Simulation summary

compound	symmetry	system	theory	result
CaCrO2	P4/mmm	-	DFT-PBE	mass per unit volume 4.229 g/cm3; mean nearest-neighbour (NN) spacing 2.097 Å; length of lattice vector a 3.910 Å; unit-cell parameter c 3.187 Å; average nearest-neighbor distance at the 8-coordinate Ca site 2.522 Å
Rb2AgInCl6 double perovskite	-	-1% equibiaxial strain in (001)	DFT-r2SCAN	mass per unit volume 3.616 g/cm3; mean nearest-neighbour (NN) spacing 2.755 Å; distance from rubidium to the closest atom in its first coordination shell 3.644 Å; d$_{max}$ from Rb to its first coordination shell 3.677 Å; strain component in the direction normal to (001) 0.813 %